DFT results

formula, symmetry, case, functional, remark, quadrupole coupling eQVzz/h of ⁵¹V [MHz]
rutile TiO2, P42/mnm, "vanadium (V, which isn't a vacancy) on Ti's site, charge -1, spin 1, about D2h symmetry, nucleus: V with 6 O at 2.00 to 2.01 Å, part of the defect and with the most spin", DD-PBE0 on HSE06 geometries, not checked against measurements, 7.30
4H-SiC, -, "pair made of a S dopant on a C site and a vanadium dopant on a Si site, 4H polytype, charge +1, spin 1, on the quasi-cubic site of C and the quasi-cubic site of Si, about C3v symmetry, nucleus: V with 4 C at 1.98 to 2.48 Å and 1 S at 2.31 Å, part of the defect and with the most spin", DD-PBE0 on HSE06 geometries, not checked against measurements, -2.26